Computed values

According to DFT (r2SCAN), RbBrF6 (R-3m) has a ΔEf of -1.55 eV atom⁻¹.